crystal	space group	system	method	surface energy per unit area [J m-2]
Bi6IrO12	R-3	(21-31) surface	DFT-PBEsol	0.5
Y6PtS5	C2/m	(11-1) surface	DFT-r2SCAN	1.0